Calculated properties

According to r2SCAN+U, Ni6Ga2O9 in R-3 has a net magnetic moment of 0.00 μB/atom. According to r2SCAN+rVV10, hexagonal Cs<sub>2</sub>Ir<sub>3</sub>Sb<sub>3</sub> in P6<sub>3</sub>/mcm has a shear modulus of 24 GPa and a Young's modulus of 63 GPa. According to LDA, Mo2RuB2 in P4/mbm has a theoretical band gap of 0.00 eV. According to r2SCAN+rVV10, rhombohedral AlI<sub>12</sub>LiZr<sub>6</sub> in R-3 has a bulk modulus of 27 GPa.